Q: What does r2SCAN give for CuMn3Te4 (space group P-43m, no. 215)?
A: The maximum local moment m_max is 4.36 Bohr magnetons, the saturation magnetisation μ_0M_s is 0.69 T, the abs((N_↑ − N_↓)/(N_↑ + N_↓)) at EF is 100 % and the lowest energy among non-FM spin configurations, referenced to FM is 17 meV per magnetic atom.

Task: estimate the r2SCAN result for CaCo2MnO6 (space group Cm, no. 8) (remark: the magnetic order is undecided).
Answer: maximum local moment m_max 2.50 Bohr magnetons, saturation magnetisation μ_0M_s 0.31 T and lowest energy among non-FM spin configurations, referenced to FM 0.0 meV per magnetic atom

Q: What does r2SCAN give for TiMnFeSi (space group F-43m)?
A: The maximum local moment m_max is 0.83 Bohr magnetons, the saturation magnetisation μ_0M_s is 0.25 T, the abs((N_↑ − N_↓)/(N_↑ + N_↓)) at EF is 98 % and the lowest energy among non-FM spin configurations, referenced to FM is 32 meV per magnetic atom.

Q: What does r2SCAN give for GdAlSiO (space group R-3m, no. 166)?
A: The maximum local moment m_max is 6.84 Bohr magnetons, the saturation magnetisation μ_0M_s is 0.00 T and the lowest energy among non-FM spin configurations, referenced to FM is -6 meV per magnetic atom.

Task: estimate the r2SCAN+U result for Cs3MnO4 (space group Pnma, no. 62) (remark: the magnetic order is undecided).
Answer: maximum local moment m_max 1.56 Bohr magnetons, saturation magnetisation μ_0M_s 0.00 T and lowest energy among non-FM spin configurations, referenced to FM 0.0 meV per magnetic atom

Q: What does r2SCAN give for Fe2Zn (space group Immm, no. 71)?
A: The maximum local moment m_max is 2.75 Bohr magnetons, the saturation magnetisation μ_0M_s is 1.62 T, the abs((N_↑ − N_↓)/(N_↑ + N_↓)) at EF is 55 % and the lowest energy among non-FM spin configurations, referenced to FM is 60 meV per magnetic atom.

Q: What does r2SCAN+U give for Bi2FeGaO6 (space group Pc, no. 7)?
A: The maximum local moment m_max is 3.92 Bohr magnetons and the lowest energy among non-FM spin configurations, referenced to FM is -85 meV per magnetic atom.

Task: estimate the r2SCAN+D4 result for Ta3NbTe8 (space group P-3m1) (remark: the magnetic order is undecided).
Answer: maximum local moment m_max 0.19 Bohr magnetons, saturation magnetisation μ_0M_s 0.01 T, abs((N_↑ − N_↓)/(N_↑ + N_↓)) at EF 0.00 % and lowest energy among non-FM spin configurations, referenced to FM 0.0 meV per magnetic atom

Task: estimate the r2SCAN result for Mn2Fe2AsS (space group Cmcm, no. 63) (remark: the magnetic order is undecided).
Answer: maximum local moment m_max 4.32 Bohr magnetons, saturation magnetisation μ_0M_s 0.81 T, abs((N_↑ − N_↓)/(N_↑ + N_↓)) at EF 62 % and lowest energy among non-FM spin configurations, referenced to FM -64 meV per magnetic atom

Q: What does r2SCAN+U give for MnPtO3 (space group R-3, no. 148)?
A: The maximum local moment m_max is 4.09 Bohr magnetons, the saturation magnetisation μ_0M_s is 0.00 T and the lowest energy among non-FM spin configurations, referenced to FM is -20 meV per magnetic atom.

Task: estimate the r2SCAN result for CrMn4Cu2Al5Si6 (space group P4mm, no. 99).
Answer: maximum local moment m_max 0.96 Bohr magnetons, saturation magnetisation μ_0M_s 0.02 T, abs((N_↑ − N_↓)/(N_↑ + N_↓)) at EF 70 % and lowest energy among non-FM spin configurations, referenced to FM -15 meV per magnetic atom

Task: estimate the r2SCAN+U result for lithium nickelate (LiNiO2) (space group Pmmn, no. 59).
Answer: maximum local moment m_max 0.92 Bohr magnetons, saturation magnetisation μ_0M_s 0.00 T and lowest energy among non-FM spin configurations, referenced to FM -86 meV per magnetic atom

Task: estimate the r2SCAN+U result for β-CrPO4 (space group Cmcm).
Answer: maximum local moment m_max 2.41 Bohr magnetons, saturation magnetisation μ_0M_s 0.00 T and lowest energy among non-FM spin configurations, referenced to FM -7 meV per magnetic atom
In experiments on it, the ordered moment is 2.5 μB (β, CrVO4 type, for Cr, neutron diffraction).

Task: estimate the r2SCAN result for MnFeNi6 (space group Fm-3m, no. 225).
Answer: maximum local moment m_max 3.51 Bohr magnetons, saturation magnetisation μ_0M_s 1.44 T, abs((N_↑ − N_↓)/(N_↑ + N_↓)) at EF 30 % and lowest energy among non-FM spin configurations, referenced to FM 108 meV per magnetic atom

Q: What does r2SCAN+U give for Cs3MoO4 (space group P-1, no. 2) (remark: the magnetic order is undecided)?
A: The maximum local moment m_max is 0.46 Bohr magnetons, the saturation magnetisation μ_0M_s is 0.06 T and the lowest energy among non-FM spin configurations, referenced to FM is 0.0 meV per magnetic atom.

Task: estimate the r2SCAN result for Ni2Pt3 (space group C2/m, no. 12).
Answer: maximum local moment m_max 0.97 Bohr magnetons, saturation magnetisation μ_0M_s 0.51 T, abs((N_↑ − N_↓)/(N_↑ + N_↓)) at EF 65 % and lowest energy among non-FM spin configurations, referenced to FM 54 meV per magnetic atom

Q: What does r2SCAN+U give for IrV3O8 (space group Pmmm) (remark: the magnetic order is undecided)?
A: The maximum local moment m_max is 0.92 Bohr magnetons, the saturation magnetisation μ_0M_s is 0.31 T, the abs((N_↑ − N_↓)/(N_↑ + N_↓)) at EF is 7 % and the lowest energy among non-FM spin configurations, referenced to FM is 4 meV per magnetic atom.

Q: What does r2SCAN give for Pt2AlO6 (space group P4_2/mnm, no. 136) (remark: the magnetic order is undecided)?
A: The maximum local moment m_max is 0.12 Bohr magnetons, the saturation magnetisation μ_0M_s is 0.09 T, the abs((N_↑ − N_↓)/(N_↑ + N_↓)) at EF is 5 % and the lowest energy among non-FM spin configurations, referenced to FM is 3 meV per magnetic atom.

Q: What does r2SCAN+U give for copper(II) titanate (CuTiO3) (space group Cc, no. 9)?
A: The maximum local moment m_max is 0.70 Bohr magnetons, the saturation magnetisation μ_0M_s is 0.00 T and the lowest energy among non-FM spin configurations, referenced to FM is -8 meV per magnetic atom.

Task: estimate the r2SCAN+U result for Ca3Al2Cr3O12 (space group Ia-3d, no. 230) (remark: the magnetic order is undecided).
Answer: maximum local moment m_max 1.53 Bohr magnetons, saturation magnetisation μ_0M_s 0.31 T and lowest energy among non-FM spin configurations, referenced to FM 0.0 meV per magnetic atom

Q: What does r2SCAN+U give for CoCrB2O6 (space group C2/c) (remark: the magnetic order is undecided)?
A: The maximum local moment m_max is 2.39 Bohr magnetons, the saturation magnetisation μ_0M_s is 0.42 T and the lowest energy among non-FM spin configurations, referenced to FM is 0.0 meV per magnetic atom.

Task: estimate the r2SCAN+U result for LuVWO6 (space group Pna21).
Answer: maximum local moment m_max 1.48 Bohr magnetons, saturation magnetisation μ_0M_s 0.23 T and lowest energy among non-FM spin configurations, referenced to FM 2 meV per magnetic atom

Task: estimate the r2SCAN result for Nb6NiSn (space group Pm-3).
Answer: maximum local moment m_max 0.58 Bohr magnetons, saturation magnetisation μ_0M_s 0.18 T and abs((N_↑ − N_↓)/(N_↑ + N_↓)) at EF 6 %

Task: estimate the r2SCAN+U result for CuBe2CoO4 (space group I-4, no. 82).
Answer: maximum local moment m_max 2.46 Bohr magnetons, saturation magnetisation μ_0M_s 0.00 T and lowest energy among non-FM spin configurations, referenced to FM -5 meV per magnetic atom